Computed values

formula & symmetry & system & method & remark & result \\
\hline
CdI2-type VTe$_{2}$ & - & uniaxial strain ∥ [0001]: +3%, transverse dimensions constant & LDA (VWN) & - & theoretical bandgap 0.0 eV \\
monoclinic ordered Sc$_{0.75}$Al$_{0.25}$N & P2$_{1}$/m, No. 11 & - & rev-vdW-DF2 & doubtful: it includes the strain energy of another functional's geometry & formation energy from the elements -1.9 eV per atom \\
orthorhombic Fe$_{2}$Ru$_{3}$Ni$_{3}$ & Pmmm, No. 47 & - & DFT-PBEsol & - & cell length a 3.562 Å; cell length b 3.615 Å; lattice parameter c 7.295 Å; mass density 10.45 g cm⁻³; mean nearest-neighbour (NN) spacing 2.535 Å; shortest Ni–neighbor distance in the first coordination shell 2.534 Å \\
zinc-blende ZnSe & F-43m & +2% biaxial strain in the (001) plane & PET-OMat-S+D3(BJ) (machine-learned potential) & - & E$_{strain}$ 4.007 meV atom⁻¹; mean in-plane stress (negative in compression) 1.382 GPa \\